{"compound": "orthorhombic TaRh2", "space_group": "Cmmm, orthorhombic", "system": "(100) face, 5.8 Å slab", "method": "PET-OMAD-S (machine-learned potential)", "surface energy σ [J m⁻²]": 2.75}
{"compound": "Rb2MgCl2Br2", "space_group": "I4/mmm", "system": "(001) surface, 8.4 Å film", "method": "SevenNet-0+D3(BJ) (machine-learned potential)", "surface energy σ [J m⁻²]": 0.17}
{"compound": "NpAsTe", "space_group": "P4/nmm", "system": "(100) surface, 8.1 Å film", "method": "PET-OMat-S (machine-learned potential)", "surface energy σ [J m⁻²]": 0.81}
{"compound": "orthorhombic TiNi2Cu", "space_group": "Pmmn, orthorhombic", "system": "(001) face, 4.4 Å slab", "method": "PBEsol", "surface energy σ [J m⁻²]": 2.26}